Simulation summary

a Si dangling bond (backed by two C and one N) with added O near the interface of nitrided SiO2 on 4H-SiC(11-20), 0.7 Å into the 4H-SiC from interface 2 | HSE06 hybrid DFT (remark: one site in one model; shallow levels aren't counted; a lower structure may be missing) | trap charge state in equilibrium with EF at Ev of 4H-SiC: 0.00 e | stable charge state for EF at the 4H-SiC conduction band minimum: -1 e